ordered Si₀.₅Ge₀.₂₅Sn₀.₂₅ (P3m1, no. 156), ε_[11-20] = -3%, uniaxial; GFN1-xTB (tight binding); average volume per atom: 24.4 Å³ per atom
BiRuO₃ (R3c, no. 161); MACE-MPA-0 (machine-learned potential); average volume per atom: 12.8 Å³ per atom
RhAl3 (Pm-3m), -2% uniaxial strain along [111]; revTPSS; average volume per atom: 14.1 Å³ per atom
Ti₄C₃N (Pm-3m, no. 221), ε_[001] = +1.5%, uniaxial; PBEsol; average volume per atom: 9.8 Å³ per atom